## Sn5Ge4Si [Imm2]
PET-OMat-S (machine-learned potential) results
average volume per atom: 29.5 Å³/atom